DFT results

1. amorphous InGaZnO4 with a low mass density of 5.24 g cm⁻³, O atom (bonded to 2 In, 1 Ga and 1 Zn; to 2 In and 1 Ga without the defect; 2.85 Å from the defect) at an O vacancy holding one H (charge +1; as H on metal; the missing O was bonded to 2 Ga and 1 Zn; nearest metals Ga at 1.7 Å, Zn at 1.8 Å, Ga at 2.8 Å, Zn at 3.4 Å and Ga at 3.7 Å): HSE06 on r2SCAN geometries (remark: such values missed their lab check; a learned potential made the glass; the structure isn't a minimum in HSE06; includes a lasting rearrangement of the glass) ¹⁷O C_Q -2.62 MHz